Calculated properties

According to TASK, ordered Mg0.25Cd0.75Se (space group P-43m) has an excess of the minimum direct energy gap over Eg (DFT, TASK functional) of 0.00 eV.
At the DFT-r2SCAN level, Ni2Co2MgY (space group Imm2) shows an elastic shear modulus of 49 GPa and a Young's modulus of 129 GPa.